Simulation summary

Within PBEsol, Mo₆PtAl in No. 200 is found to have a formation energy of -0.19 eV/atom. TiSnSe₄ in No. 156 (P3m1 order with 50% unlike pairs) was studied in MACE-MPA-0 (machine-learned potential) (remark: doubtful: it includes the strain energy of another functional's geometry), where its formation energy equals -0.67 eV/atom. WNbS4 in P-6m2 was studied in PBEsol (remark: doubtful: it includes the strain energy of another functional's geometry), where its formation energy equals -1.02 eV/atom. Within PET-MAD-S 1.6 (machine-learned potential), Zn2PdAl in F-43m is found to have a formation energy of -0.34 eV/atom. RbTi2PCl6 in P4/mmm was studied in PET-OMat-S (machine-learned potential), where its formation energy equals -1.20 eV/atom. ZrGeO₄ in No. 123 was studied in PBE, where its formation energy equals -2.04 eV/atom. Fe2PtNi in R-3m was studied in SevenNet-0 (machine-learned potential), where its formation energy equals 0.04 eV/atom. SbNb₂VO₁₀ in No. 6 was studied in PBE, where its formation energy equals -2.17 eV/atom.